DFT results

* extra Cu atom in amorphous sp²-bonded BN, Fermi level at mid-gap: r²SCAN (remark: not checked against measurements; the glass is a bond-switching model; the guest binds to a flaw of the glass in some cells) thermodynamically stable charge state 1 e